First-principles data

Within r²SCAN ΔSCF on r²SCAN+rVV10 geometries, a surface Ge atom (bonded to 3 Ge, and to Zr of the adsorbate; 0.3 Å below the adsorbate-free surface's top heavy atom) beside intact adsorbed ZrCl4 on Ge(100)-p(2×2) (clean, buckled dimers) (adsorbate coverage of 0.78 per nm²) (remark: its lab check passed, but had no case like this; a 3p hole stands in for the 3d one) is found to have a Ge 3d5/2 core-level binding energy (CLBE, from the surface's pre-adsorption vacuum level, aligned to one measured peak) of 33.49 eV, a Ge 3d5/2 relative binding energy (substrate line set to zero) of -0.31 eV, a ΔBE_initial(Ge 3d5/2) vs. substrate peak of -0.29 eV and a Ge 3d5/2 final-state shift vs. the substrate line of -0.02 eV.